First-principles data

r2SCAN meta-GGA predicts that wurtzite GaN with Lu on 33.3% of the cation sites ((0001) film at 0% biaxial strain, one quasi-random Ga32Lu16N48 cell) (remark: not checked against measurements) has a piezoelectrically stiffened longitudinal sound velocity along the c axis of 5.72 km s⁻¹.

DD-RSH-CAM gives cerium substituting for silicon in sinoite (Si2ON2) (remark: less sure for a partly filled d or f shell; the carriers may be the host's own; a charge may not be stable; the host's gap may be too wide; not checked against measurements) a (3+/4+) defect level above the top of the valence band of 0.75 eV, a (3+/4+) defect level below the bottom of the conduction band of 7.35 eV, a (1+/3+) defect level above the top of the valence band of 0.90 eV and a (1+/3+) defect level below the bottom of the conduction band of 7.21 eV.

HSE06-D3(BJ)//r²SCAN+rVV10 with a CCSD(T) cluster correction predicts that the etch step (*Si)SiF3 + HF(g) → *SiH + SiF4(g) (HF breaking the last Si-Si back bond; once the site has reacted with 2 HF) on hydrogen-passivated Si0.5Ge0.5(100)-2×1 surface with a single H bonded to every dimer atom (site: Si, initial bonds (Å): F 1.58, F 1.59, F 1.59, Si 2.33, bond broken: 2.33 Å, cell area: 1.22 nm²) (remark: not checked against measurements; may include the relief of strain in an etched pit; one random arrangement of the alloy) has a net energy change from isolated reactants to isolated products of -1.50 eV, a reaction energy before product desorption (relative to isolated reactants) of -1.80 eV and a desorption energy of the gas-phase product of 0.30 eV.

HSE06 hybrid DFT gives hydrogen substituting for oxygen in ferroelectric orthorhombic ZrO2 (site 4a, first shell 3 × Zr and 1 × O at 2.23 Å on average, μi = μi(elemental)) (remark: not checked against measurements) a formation energy with the Fermi level at midgap of 3.63 eV, a most stable charge state with the Fermi level at midgap of 1 e, a formation energy at the VBM for charge state +1 of 0.86 eV and a formation energy at the VBM for charge state -1 of 10.68 eV.

PBE0-D3(BJ)//ωB97X-D3(BJ) gives the gas-phase dissociative electron attachment e⁻ + SnCp2 → SnCp⁻ (rearranged) + Cp (remark: not checked against measurements) a thermodynamic energy threshold E_thr at 0 K of 1.84 eV.

DFT (PBEsol) gives HfO2 with the monoclinic P21/c structure and 12.5% cationic substitution by Ce (stress-free, Hf28Ce4O64 SQS supercell, one configuration) a shortest axis of the pseudocubic unit cell of 5.164 Å, a median of the three pseudocubic lattice parameters of 5.210 Å and a longest edge of the pseudocubic cell of 5.329 Å.

r2SCAN meta-GGA gives Ti on Si's site at the Si core of the basal 90° Shockley partial in SiC (P63mc) (4H polytype, Burgers vector 1/3⟨1-100⟩, line along ⟨11-20⟩, glide plane (0001), core structure: glide set, with the double-period reconstruction, one defect per 12.3 Å of line) (remark: this method missed its lab check in Si) a binding energy to the dislocation in charge state 0 (positive = attractive) of 0.88 eV.

r2SCAN meta-GGA predicts that substitutional iridium on an tantalum site in a-Ta36Si14N50 (arithmetic mean over sites) (remark: not checked against measurements; a learned potential made the glass; some hops end in hardly any well; only 1 site gave a value; sites were chosen for an easy hop of the host's atom) has an energy barrier for hopping into an adjacent Ta vacancy of 1.92 eV.

transition-state theory on rev-vdW-DF2//r²SCAN+rVV10 predicts that bis(cyclopentadienyl)dimethylhafnium adsorbed on a full inhibitor layer of butanethiol (bound by BuSH + OH* → C4H9S* + H2O; 3.3 per nm²) on amorphous HfO2 surface bearing 6.7 OH groups per nm² (slab cell with a surface area of 1.19 nm²) (remark: not checked against measurements; one patch of a glass that a learned potential made; with estimated vibrations) has a molecular desorption activation energy from the local Arrhenius slope at 250 °C of 0.49 eV, a log10(k_des/s⁻¹) for molecular desorption at 150 °C of 11.9 and a log10(k_des/s⁻¹) for molecular desorption at 250 °C of 13.0.

HSE06 on r²SCAN+rVV10 geometries predicts that Mo-doped t-HfO2 (P42/nmc) with 6.25% of cation sites substituted and 3.12% of cation sites vacant for charge compensation (stress-free, Hf29Mo2O64 SQS supercell, one configuration) (remark: the same calculation in r2SCAN+rVV10 missed its lab check; the tetragonal cell is distorted, and is tetragonal only on average) has a ΔE relative to the polar Pca2_1 phase of 12.8 meV per formula unit.

HSE06 on r²SCAN geometries gives an H atom (neighbours Ga at 1.59 Å (which has 3 O); nearest O at 2.67 and 2.70 Å) at an O vacancy holding one H (charge +1; as H on metal; the missing O was bonded to 3 In and 1 Ga; nearest metals Ga at 1.8 Å, In at 2.3 Å, In at 2.4 Å, In at 2.8 Å and In at 3.7 Å) in amorphous In-Ga-O with In:Ga = 3:1 (remark: such values missed their lab check, which had only other elements; a learned potential made the glass) a ²H quadrupole coupling constant C_Q of 0.074 MHz and an electric-field-gradient (EFG) asymmetry η of 0.04.

transition-state theory on HSE06-D3(BJ)//r²SCAN+rVV10 gives bis(ethylcyclopentadienyl)ruthenium adsorbed on a full inhibitor layer of benzoic acid (bound by PhCOOH + OH* → C7H5O2* + H2O; 0.7 per nm²) on methylated a-SiO2 (SiOCH model) with 2.8 Si-CH3 and 1.4 OH per nm² (1.45 nm² supercell, gas pressure 10 Pa) (remark: not checked against measurements; one patch of a glass that a learned potential made; the slab may have a lower form; with estimated vibrations) a common logarithm of the fraction of sites occupied by the intact molecule at equilibrium at 250 °C, disregarding reactions of -6.3.

r2SCAN meta-GGA gives F_i at the (101) twin boundary in TiSi2 (C54) (solute density 2.49 per nm², axis labels chosen so that a < b < c) a shortest F-Si contact of 1.71 Å, a shortest F-Ti contact of 2.28 Å and an extra boundary-normal displacement of the grains compared with the clean boundary (positive = expansion) of 0.25 Å.

ωB97M-V without VV10//ωB97X-D3(BJ) gives gaseous MoMe2 (name: dimethylmolybdenum) a molecular dipole moment of 1.56 D.

r2SCAN meta-GGA predicts that N on O's site in amorphous Ga-Zn oxide (Ga:Zn = 5:1) (charge 0, with N bonded to Ga at 1.92 Å, Ga at 1.94 Å, Ga at 1.96 Å) (remark: a learned potential made the glass) has a Bader effective charge of that N of -1.20 e.

rev-vdW-DF2 predicts that CH on P's site in free-standing monolayer phosphorene has a stable charge state at midgap Fermi level of 0.00 e.

HSE06 hybrid DFT predicts that interstitial W inside the layer of free-standing Janus 2H-WSSe monolayer (remark: the same atoms are lower as another defect; not checked against measurements) has a formation enthalpy of the neutral defect with respect to bcc W of 6.06 eV.

r²SCAN+rVV10 predicts that a parallel bilayer of ZrS2 on GaSe in AbbA CaB stacking (sites lettered from the bottom, anions in capitals, strained to a common lattice) (remark: not checked against measurements) has an E_VBM relative to the top-surface vacuum level, at k = Γ + 0.17(K − Γ) of -6.036 eV, a VBM weight on layer 1 from the bottom of 92 %, a VBM weight on layer 2 from the bottom of 8 %, a conduction band minimum at M relative to the top vacuum level of -5.243 eV, a layer-projected weight of the conduction band minimum (CBM) on layer 1 from the bottom of 1 % and a layer-projected weight of the conduction band minimum (CBM) on layer 2 from the bottom of 99 %.

DFT (PBEsol) predicts that Cu substituting for Al at the metastable form of the Σ5 (310)[001] symmetric tilt grain boundary in θ-CuAl2 (one antisite atom per 0.91 nm²) (remark: not checked against measurements) has a Rice-Wang strengthening energy per antisite atom (positive = strengthening, negative = embrittling), antisite atom remaining in its as-cleaved surface site of 0.42 eV.

harmonic transition-state theory on r²SCAN+rVV10//rev-vdW-DF2 gives the surface step SiH2OH(ads) → SiHOH(ads) + H(ads) on CsCl-structured RuSi(110) with mixed Ru/Si termination (remark: the same calculation in rev-vdW-DF2 missed its lab check on barriers) a log10 of the forward rate coefficient in s⁻¹ at 200 °C of 7.7, a log10 of the forward rate coefficient in s⁻¹ at 300 °C of 8.8, a log10 of the forward rate coefficient in s⁻¹ at 400 °C of 9.5 and a log10 of the reverse reaction rate per site in s⁻¹ at unit coverages and 300 °C of 9.4.

RPBE//rev-vdW-DF2 gives the reaction CH3C(CH)CH* → CH3CCH* + CH* on Mo(110) (remark: not checked against measurements) a reaction energy at infinite separation of the adsorbed species of -1.12 eV.

r²SCAN+rVV10//rev-vdW-DF2 predicts that NH3 adsorbed on Ir(111) precovered with 1.9 (EtCp) per nm² (1.61 nm² cell) (remark: the same calculation in rev-vdW-DF2 missed its lab check on clean surfaces; the clean surface's cell may differ in width) has an E_ads − E_ads(clean surface), positive if weaker of 0.41 eV.

PBE0-D4//rev-vdW-DF2 gives solid Ta(tBu-amd)2(NtBu)F (crystalline molecular solid, P21/c, 4 formula units per primitive unit cell, crystallographic disorder removed in the model) (remark: the same calculation in rev-vdW-DF2 missed its lab check on differences between like compounds) a magnitude of the static lattice energy (vibrations neglected) of 116.4 kJ/mol, an enthalpy of sublimation at 298 K, estimated as the static sublimation energy minus 2RT of 111.4 kJ/mol and a D4 contribution to ΔE_sub (static) of 128.9 kJ/mol.

HISS + transition-state theory with a kT/h prefactor gives a •Si≡Si_3 centre near the interface of Si(001)/SiO2/HfO2 (0.6 Å into the Si from interface 4, the lower (001) face of Si against SiO2, total charge 0, reaction: Si-H → bare Si + H on a nearby anion) (remark: one path at one site in one model; the same calculation in HSE06 missed its lab check) a common logarithm of the forward rate coefficient in s⁻¹, with zero-point correction, at 125 °C of -18.7 and a common logarithm of the forward rate coefficient in s⁻¹, with zero-point correction, at 400 °C of -5.5.